Calculated properties

[LDA] polar orthorhombic (Pca21) Hf0.5Zr0.5O2 with Ca on 3.12% of the cation sites and compensating vacancies on 1.56% of the O sites, (111) film at 0% biaxial strain, one quasi-random Zr16Hf15CaO63 cell, uniform polarization reversal with oxygen crossing the cation planes, through Pbcm (remark: not checked against measurements): switching barrier = 153.1 meV per formula unit, energy of the reversed state relative to the start, with the dopants left in place = 0.5 meV per formula unit, spontaneous polarization (half the charge switched along c) = 65.8 μC/cm²